Simulation summary

Ti<sub>2</sub>MoAl<sub>5</sub> in P4/mmm, Hf<sub>Ti</sub> defect (site 2 of 2), 1-in-8 replacement
functional: r²SCAN
substitution energy E<sub>sub</sub>: 0.30 eV

Mg4Cu2Zn in R-3m, (0001) surface, 21.1 Å film
functional: r2SCAN+D3(BJ)-ATM
density of states N(E) averaged over approximately E<sub>F</sub> ± 0.2 eV: 0.319 states/eV per atom